{"formula": "monoclinic Ir3Y5", "sg": "Cc, No. 9", "case": "neutral Ir-on-Y antisite defect (Ir(Y)) (6-fold site), supercell of 32 atoms, under yttrium-rich conditions", "xc": "r²SCAN", "E_f [eV]": 3.02}
{"formula": "tetragonal Ge4IrRh", "sg": "I41/amd, No. 141", "case": "(100) surface, 8.3 Å thick layer", "xc": "r²SCAN-L", "N(E) within ~0.2 eV of E_F [states/eV per atom]": 0.525}
{"formula": "tetragonal Al2Ru", "sg": "I4/mmm, No. 139", "case": "Al-site Be (Be(Al)), site fraction 1/18", "xc": "MACE-MPA-0 (machine-learned potential)", "substitutional energy [eV]": 0.64}
{"formula": "trigonal Ga3Ge2IrMg3", "sg": "P31m, No. 157", "case": "Ge-site Sb (Sb(Ge)), site fraction 1/6", "xc": "vdW-DF2", "N(E) within ~0.4 eV of E_F [states/eV per atom]": 0.317}
{"formula": "Pd13Al9", "sg": "P-3m1", "case": "Co substituting for Pd (site 1 of 4), 1 in 26", "xc": "HISS", "N(E) within ~0.4 eV of E_F [states/eV per atom]": 0.219, "spin polarization ratio near the Fermi energy [%]": -0.17, "net magnetic moment of the simulation cell (spin only) [Bohr magnetons]": 2.014, "maximum spin magnetic moment on a single atom [Bohr magnetons]": 2.024}
{"formula": "orthorhombic AsCs2Mg2P5Zn6", "sg": "Fmm2, No. 42", "xc": "mBJ", "orientationally averaged effective hole mass (harmonic average) [m_0]": 0.580}
{"formula": "monoclinic Cl3Gd2", "sg": "C2/m, No. 12", "case": "neutral vacancy on the Gd sublattice (V(Gd)) (5-fold site), supercell of 30 atoms", "experimental value": "undoped Cl3Gd2 (C2/m): band gap = 0.85 eV (electrical measurements)", "xc": "HSE", "theoretical max. energy gap near E_F [eV]": 0.508, "theoretical ε(lowest unoccupied) − ε(highest occupied) [eV]": 0.508, "net magnetic moment of the simulation cell (spin only) [Bohr magnetons]": 80, "maximum spin magnetic moment on a single atom [Bohr magnetons]": 7.163}
{"formula": "monoclinic Ba4Ca5Se3Te6", "sg": "C2, No. 5", "xc": "MS1", "remark": "doubtful: it includes the strain energy of another functional's geometry", "E_form [eV/atom]": -1.89}